Calculated properties

1. GaSb-I: DFT (PBEsol) K_0 52 GPa; vs experimental value: bulk modulus = 56.9 GPa (zincblende, elastic constants)
2. Al1 As2 Ga1 in No. 31: DFT (PBE) K_0 63 GPa